DFT results

GaAs (space group F-43m) doped with 3.4×10²⁰ cm⁻³ Se occupying 1.56% of the As sublattice, periodic array of neutral dopants, at the undoped r2SCAN lattice, no spin-orbit coupling; LAK on r²SCAN geometries (remark: not checked against measurements); shift of the valence band edge on doping (aligned at the host's cores): -0.033 eV; spectral weight kept by the valence band edge: 99 %; share of the valence band edge on Se: 0.6 %; shift of the conduction band edge on doping (aligned at the host's cores): -0.081 eV; spectral weight kept by the conduction band edge: 88 %; share of the conduction band edge on Se: 2.3 %
the gas-phase dissociation CpH → Cp + H, parent molecule: cyclopentadiene; PBE0-D3(BJ)//ωB97X-D3(BJ) (remark: not checked against measurements); bond dissociation energy at 0 K: 3.32 eV
amorphous InGaZnO_x (In/Ga/Zn molar ratio 1/1/4), O atom (bonded to 2 In and 1 Zn at 1.96 to 2.08 Å), defect-free, quenched sample 4; r²SCAN with semicore states (remark: such values missed their lab check; a learned potential made the glass); quadrupole coupling C_Q of ¹⁷O: 5.93 MHz
amorphous SiO2 surface with an OH density of 4.1 nm⁻², reaction O-H* + HfCp2Cl2 → O-Hf(C5H5)Cl2* + CpH (HfCp2Cl2 = dichlorobis(cyclopentadienyl)hafnium) at a full inhibitor layer of (dimethylamino)trimethylsilane (bound by SiMe3(NMe2) + H* → SiC3H9* + C2H7N; 2.8 per nm²), less one molecule per cell,, 1.45 nm² cell, gas at 10 Pa; transition-state theory on optB88-vdW//r²SCAN+rVV10 (remark: not checked against measurements; one patch of a glass that a learned potential made; the slab has a lower form; with estimated vibrations); log10 of the rate constant of the reaction from the adsorbed state in s⁻¹ (250 °C): -7.9